First-principles data

Experimentally, K (Im-3m) has a Poisson's ratio of 0.35 (bcc). PBEsol predicts that K (Im-3m) has a max. Γ phonon freq. (computed cell) of 73.15 cm⁻¹ and a Voigt-Reuss-Hill Poisson ratio ν_VRH of 0.347. PBEsol predicts that KLiS (F-43m, cubic) has a max. Γ phonon freq. (computed cell) of 270.3 cm⁻¹. PBE predicts that smithsonite (ZnCO3) has a max. Γ phonon freq. (computed cell) of 1370 cm⁻¹. PBEsol gives CaMg2As2 (P-3m1, trigonal) a max. Γ phonon freq. (computed cell) of 277.7 cm⁻¹. PBEsol predicts that Zn4SeO3 (P-43m, cubic) has a max. Γ phonon freq. (computed cell) of 437.4 cm⁻¹ and a ΔE_mix vs. F-43m ZnSe and F-43m ZnO of 131.1 meV atom⁻¹. PBEsol predicts that villiaumite (NaF) has a max. Γ phonon freq. (computed cell) of 284.8 cm⁻¹. PBE gives BaPb3Se4 (Pm-3m, cubic) (remark: doubtful) a max. Γ phonon freq. (computed cell) of 157.1 cm⁻¹. PBEsol predicts that CuAgO (Cmme, orthorhombic) has a max. Γ phonon freq. (computed cell) of 681.6 cm⁻¹.